Task: estimate the rMS-RPBEl result for Cr$_{3}$W$_{5}$ [Im$\bar{3}$m, No. 229].
Answer: density of states within about 0.2 eV of the Fermi level 0.488 states/eV per atom

Q: What does r²SCAN give for MgZr$_{3}$N [Pmmm, No. 47] (P = 12 GPa)?
A: The density of states within about 0.2 eV of the Fermi level is 0.548 states/eV per atom.

Q: What does HSE give for SrMgAu$_{2}$Ga$_{2}$ [P$\bar{3}$m1, No. 164]?
A: The density of states within about 0.2 eV of the Fermi level is 0.291 states/eV per atom.

Q: What does HSE give for V$_{2}$IrC [R3m, No. 160]?
A: The density of states within about 0.2 eV of the Fermi level is 0.243 states/eV per atom and the mean Fermi velocity is 5.052 10⁵ m/s.